Task: estimate the DFT-r2SCAN result for BaCuGe₃ [I4mm] (on the lattice of BaAuGe3) (remark: without LO-TO splitting).
Answer: highest zone-center phonon frequency 186 cm-1